DFT results

Si₄O₅N₂ on a Si(001) substrate, Si dangling bond (backed by three Si, a centre of the Pb family) near the interface, 0.9 Å into the Si from interface 1, total charge 0, reaction: Si• + H2 → Si-H + H by hybrid DFT (HSE06) (remark: one path at one site in one model; the released atom ends up bonded, not free; this method missed its lab check) → reverse activation energy 0.35 eV
an antiparallel bilayer of CdBr2 on InSe in AbbA CbA stacking, sites lettered from the bottom, anions in capitals, strained to a common lattice by rev-vdW-DF2 with spin-orbit coupling (remark: not checked against measurements) → valence band maximum with respect to the top-side vacuum level, at 0.26 of the Γ→K distance -6.042 eV, layer 1 character of the valence-band maximum (bottom layer = 1) 94 %, layer 2 character of the valence-band maximum (bottom layer = 1) 6 %, CBM energy at the Γ point referenced to the top-surface vacuum level -4.654 eV, fraction of the CBM probability density in layer 1 from the bottom 73 %, fraction of the CBM probability density in layer 2 from the bottom 27 %
amorphous HfO2 with 6.7 OH per nm², reaction O-H* + Hf(NMe2)4 → O-Hf(NMe2)3* + HNMe2 (Hf(NMe2)4 = tetrakis(dimethylamido)hafnium) at a full inhibitor layer of methanesulfonic acid (bound by MeSO3H + OH* → CH3SO3* + H2O; 4.2 per nm²), less one molecule per cell,, 1.19 nm² cell by optB88-vdW//r2SCAN+rVV10 (remark: not checked against measurements; an unconfirmed saddle; one patch of a glass that a learned potential made; the reference layer relaxed to a lower form) → E_TS − E(separated reactants) -0.80 eV, ΔE‡ (from the adsorbed state) 0.31 eV, increase in TS energy caused by the inhibitor, relative to the uninhibited surface, each at its best site 1.22 eV
amorphous In-Ga-Zn oxide (In:Ga:Zn = 3:1:2), O atom (bonded to 3 In and 1 Zn; 3.35 Å from the defect) (the higher in coupling of 2 such) at interstitial H (charge -1; as a hydroxyl; nearest metals Zn at 2.4 Å, Zn at 2.4 Å, Zn at 2.5 Å, In at 2.8 Å and In at 2.9 Å) by DFT (r2SCAN) (remark: such values missed their lab check; a learned potential made the glass; metals trap two of the electrons, and in HSE06 such forms are almost never as stable as charge +1) → ¹⁷O NMR quadrupolar coupling parameter C_Q 1.57 MHz, EFG asymmetry parameter η 0.76
amorphous HfF4, reaction HfBr2* + F* + SiBr4(g) → HfBr3* + SiFBr3(g) at a top Hf atom (originally bonded to 6 F), 1.39 nm² cell by rev-vdW-DF2//r2SCAN+rVV10 (remark: not checked against measurements; a state may be metastable; one site of one small amorphous model) → reaction energy for uptake of the ligand -0.03 eV
2-atom Co cluster on H-passivated Si(111) with one H per surface Si atom, lowest-energy configuration found, surface reaction allowed by r2SCAN+rVV10 (remark: it reacts with the surface, and a lower structure may well be missing) → minimum Co–Co distance within the cluster 2.59 Å, d_min(H_surf) 1.65 Å, cluster net charge from Bader analysis -0.28 e, m_s of the cluster (Hirshfeld, net) 1.7 μB, adhesion energy relative to the free cluster frozen in its supported geometry (positive = bound) 4.63 eV
substrate-free ZrO₂ film with a thickness of 4 cation layers, cut parallel to the (111) plane of the polar Pca21 crystal, c-axis polarization, per 46 Å² cell: 1 extra OH⁻ on the positive side, 1 extra H⁺ on the negative side by r2SCAN+rVV10 (remark: not checked against measurements) → surface stress component parallel to the 7.17 Å lattice vector (positive = tensile) 5.01 N/m, surface stress in the in-plane direction orthogonal to the 7.17 Å edge of the surface cell (positive values tensile) 2.72 N/m, shear surface stress along the 7.17 Å cell edge (absolute value) 0.12 N/m
amorphous In-Ga-Zn-O (In:Ga:Zn = 1:3:6), In atom (bonded to 5 O and 1 H; to 6 O without the defect; 1.92 Å from the defect) at an O vacancy holding one H (charge -1; as H on metal; the missing O was bonded to 1 In, 2 Ga and 1 Zn; nearest metals Ga at 1.7 Å, Ga at 1.7 Å, Zn at 1.9 Å, In at 2.6 Å and Ga at 3.2 Å) by LAK on r2SCAN geometries (remark: such values missed their lab check, which had only other elements; a learned potential made the glass; metals trap two of the electrons, and in HSE06 such forms are almost never as stable as charge +1) → ¹¹⁵In quadrupolar coupling constant C_Q -233 MHz
amorphous InGaZnO4 of low density (5.24 g/cm³), O atom (bonded to 2 In and 1 Ga; 3.71 Å from the defect) at an O vacancy holding one H (charge +1; as H on metal; the missing O was bonded to 2 In and 2 Zn; nearest metals In at 2.2 Å, Zn at 2.3 Å, Zn at 3.2 Å, In at 3.3 Å and Ga at 3.5 Å) by DFT (r2SCAN) (remark: such values missed their lab check; a learned potential made the glass; includes a lasting rearrangement of the glass) → ¹⁷O NMR quadrupolar coupling parameter C_Q 5.14 MHz, EFG asymmetry parameter η 0.75
(011) surface of antipolar orthorhombic (Pbca) Hf0.5Zr0.5O2, long axis a, with water at a chemical potential of -1.5 eV from a free molecule's energy at 0 K, lowest termination found by r2SCAN+rVV10 (remark: not checked against measurements) → surface energy 2.06 J/m², water coverage 0 H2O per nm²
gas-phase dissociation HfMe(OMe) → HfMe + OCH3 by PBE0-D3(BJ)//ωB97X-D3(BJ) (remark: not checked against measurements) → bond cleavage energy at 0 K 4.98 eV
metal-ferroelectric-metal stack of (001)-oriented P4mm BaTiO₃ and V(001) electrodes at zero bias, thickness 17 cation planes, terminated by TiO₂, body-centered cubic vanadium strained to match the ferroelectric, abrupt junctions, single-domain state by r2SCAN+rVV10 (remark: the same calculation in HSE06 missed its lab check; the electrode is strained by up to 5.9%; carriers spilled into the film in r2SCAN+rVV10, so barriers and fields reflect a pinned band edge, not the interface) → E_C − E_F at the interface that the polarisation points away from 0.02 eV, electron Schottky barrier height with polarization pointing toward the interface -0.20 eV, φ_Bp at the interface where P points from the electrode into the film 2.19 eV, p-type Schottky barrier with polarisation pointing towards the interface 2.41 eV
non-crystalline Ta₂O₅ with 4.7 surface OH groups per square nanometer, reaction O-H* + MoCl5 → O-MoCl4* + HCl, in-plane cell area 1.27 nm², pressure of the gas 10 Pa by transition-state theory on r2SCAN+rVV10 (remark: this method missed its lab check on sticking probabilities; a higher saddle may lie on the way; includes a surface proton's move; one patch of a glass that a learned potential made; other bonds change too; the slab has a lower form; with estimated vibrations) → log10 of the site-normalized net reaction rate in s⁻¹ at 150 °C, with competing channels neglected 4.2, log10 of the site-normalized net reaction rate in s⁻¹ at 250 °C, with competing channels neglected 4.1, log10 of the site-normalized net reaction rate in s⁻¹ at 350 °C, with competing channels neglected 4.1, log10 of the site-normalized net reaction rate in s⁻¹ at 450 °C, with competing channels neglected 4.1
O-site N in amorphous In-Ga mixed oxide ([In]:[Ga] = 2:1), on O site, pre-defect bond distances to Ga/In/In = 1.90/2.03/2.18 Å by HSE06 (relaxed in HSE06) (remark: a learned potential made the glass; not checked against measurements, and a related check on crystals missed; one site in one model) → (+/0) charge transition level below the CBM 0.16 eV, (0/-) charge transition level below the CBM 0.08 eV, (+/-) charge transition level above the VBM 2.32 eV, (+/0) charge transition level above the VBM 2.29 eV, (0/-) charge transition level above the VBM 2.36 eV
dissociative (e,2e) reaction of gas-phase HfFCl₃ leading to neutral HfCl₃ and the F⁺ ion by CCSD(T)//ωB97X-D3(BJ) (remark: not checked against measurements) → thermochemical threshold at 0 K 24.19 eV
bare Ru(0001), Cl atom (in Cl2Mo; bonded to Mo, and to Ru of the surface; one of 2 alike) of the adsorbed product of the step MoCl3* → MoCl2* + Cl* (earlier: MoCl5 dissociates at its bond to Cl, then the fragment gives Cl to the face), coverage 0.99 per nm² by PBEsol ΔSCF on r2SCAN+rVV10 geometries (remark: its lab check passed, but had no case like this; the product may have lower forms) → Cl 2p3/2 binding energy (referenced to the Fermi level, calibrated to one measured line) 198.78 eV
OH-terminated α-cristobalite SiO₂(101), 4.9 single SiOH/nm², reaction O-H* + SiMe3(OEt) → O-SiMe3* + EtOH (first ligand exchange), in-plane supercell area 1.63 nm² by RPBE//r2SCAN+rVV10 (remark: r2SCAN+rVV10 missed its lab check on barriers) → transition-state energy relative to the adsorbed state 1.54 eV, saddle-point energy relative to the separated reactants 1.58 eV, reverse barrier height with respect to the products in their adsorbed state 1.81 eV, maximum uphill energy along the full pathway through desorption, from any state to any later one 1.58 eV
gas-phase dissociative ionization e⁻ + SiMe3(NHSiMe3) → SiMe2(NHSiMe3)⁺ + CH3 + 2 e⁻ by B2GP-PLYP-D3(BJ)//ωB97X-D3(BJ) (remark: not checked against measurements) → thermochemical threshold at 0 K 9.21 eV
In₂O₃ (bulk) [Ia-3], etch reaction 1/2 In2O3(s) + 3 HCl(g) + PEt3(g) → InCl3(PEt3)(g) + 1.5 H2O(g) by ωB97M-V//r2SCAN+rVV10 (remark: only r2SCAN+rVV10 has a lab check's verdict; the last uptake includes an O atom's return to its site) → net reaction energy per atom removed -1.82 eV
reaction NH3* + Cl* → NH2* + HCl* on Si-terminated ZrSi2(021) (axes c < a < b) by optB88-vdW//rev-vdW-DF2 (remark: not checked against measurements) → ΔE_rxn (species adsorbed separately) 0.92 eV
wurtzite-phase Al₀.₇₅Sc₀.₂₅N (0001) layer between two grounded Ta-terminated TaC (111) contacts, single-domain film of 8 cation layers, zigzag-chain ordering of the minority cation, abrupt interfaces, rocksalt TaC coherently strained to the film by PBEsol on r2SCAN+rVV10 geometries (remark: not checked against measurements) → E_z in the film (+z along the out-of-plane polarization) -4.8 MV/cm
a (001) superlattice of rutile TiO2 and SiO2, 2 and 2 cation planes in turn, stress-free, space group P21, the ideal rutile cell's axes a ≤ b by DFT (PBEsol) (remark: not checked against measurements) → unit-cell edge length a 4.371 Å, unit-cell dimension b 4.372 Å, lattice parameter c 2.846 Å, cell volume divided by the number of formula units 27.20 Å³
a 5-atom Au cluster on Ir(111), lowest form found, unreacted with the surface by RPBE (remark: the same calculation in r2SCAN+rVV10 missed its lab check) → E_b/n relative to isolated adatoms (positive = attractive) 0.07 eV, formation energy per atom relative to the bulk metal -0.03 eV, E_b/n relative to isolated gas-phase atoms (positive = bound) 2.48 eV, splitting energy into 3-atom + 2-atom adsorbed clusters 0.13 eV
amorphous In-Ga-Zn-O (In:Ga:Zn = 1:1:2), O atom (bonded to 1 Ga and 2 Zn at 1.81 to 2.05 Å), quenched sample no. 3, free of defects by HSE06 on r2SCAN geometries (remark: such values missed their lab check; a learned potential made the glass) → ¹⁷O NMR quadrupolar coupling parameter C_Q -3.49 MHz
the reaction MoCp(CO)2(NO)* → MoCp(CO)(NO)* + CO* on Mo(110) precovered with 11.4 H per nm², 1.75 nm² cell by RPBE//rev-vdW-DF2 (remark: an adsorbed state may be short-lived; the barrier may be too high, as the path starts above the reactants' lowest state) → activation energy from the adsorbed reactant 1.24 eV
a shorted capacitor of tetragonal (P4mm) BaTiO3 (001) between Co-ended CoAl(001) electrodes, 17 cation planes thick, ending in TiO2, CsCl-type CoAl strained to fit the film, abrupt single-domain model, planes counted from the interface that the polarization points away from by r2SCAN+rVV10 (remark: not checked against measurements) → out-of-plane polar cation–anion displacement in cation layer 7 0.12 Å, out-of-plane polar cation–anion displacement in cation layer 8 0.10 Å, out-of-plane polar cation–anion displacement in cation layer 9 0.12 Å, out-of-plane polar cation–anion displacement in cation layer 10 0.10 Å, out-of-plane polar cation–anion displacement in cation layer 11 0.12 Å, out-of-plane polar cation–anion displacement in cation layer 12 0.10 Å
TS3 for Ge–Si bond cleavage in Ge(SiH₃)(OH)₂-SiH₃ (SiGe cluster model) by aqueous HF₂⁻, 3 further explicit waters, etchant at 1 mol/L, associative path; at this point: H transfer by ωB97M-V/SMD//B3LYP-D4 → net atomic charge of the germanium centre from intrinsic atomic orbitals 1.34 e, intrinsic atomic orbital (IAO) charge of the departing silicon -0.08 e
polar orthorhombic Hf₀.₅Zr₀.₅O₂ (space group 29) with cation-site Sm at 6.25% and compensating O vacancies on 1.56% of the O sublattice, σ = 0, Hf₁₅Zr₁₅Sm₂O₆₃ SQS (one configuration), monodomain, direction 1 = longest axis, direction 3 = +P defined from the fluorite structure by DFT (r2SCAN) (remark: not checked against measurements) → e33 -1.39 C m⁻², e31 -1.68 C m⁻², e32 -1.66 C m⁻², e15 -0.28 C m⁻², e24 0.64 C m⁻²
the gas-phase dissociative ionization e⁻ + AuMe(CO) → AuMe + CO⁺ + 2 e⁻ by ωB97M-V//ωB97X-D3(BJ) (remark: not checked against measurements) → thermochemical threshold at 0 K 15.64 eV
4H-silicon carbide, Fe interstitial, 4H polytype, neutral defect with 2 unpaired electrons by DFT (r2SCAN) (remark: rough, as an atom is too loosely held to be harmonic) → smallest eigenvalue of the on-site force-constant matrix of Fe 11.6 eV/Å², on-site IFC of Fe (intermediate axis) 22.2 eV/Å², on-site force constant of Fe along the stiffest direction 24.2 eV/Å²
CuAl [C2/m, #12], Co replacing Cu, Cu 4i site having Al as its 1NN at 2.49 Å, cell setting with β = 125° by DFT (r2SCAN) → defect relaxation volume (240-site supercell) -2.6 Å³, d_min(defect–Al) 2.40 Å, distance of the Co defect atom from the centre of its site 0.10 Å, Bader charge on the Co point-defect atom -2.55 e
one Fe atom on free-standing monolayer 1H-MoSe2 with one Se vacancy in the upper face, where it lands from above by r2SCAN+rVV10 → atoms-in-molecules (AIM) charge on Fe 0.39 e, Hirshfeld spin moment of Fe 3.33 μB, total magnetisation 4 μB, nearest-neighbor Fe–Mo distance 2.55 Å